DFT results

Task: estimate the r²SCAN result for CaPdSn2 (Cmcm).
Answer: line resistivity at 8 nm linewidth and 300 K (square cross-section, r2SCAN) 29.7 micro-ohm cm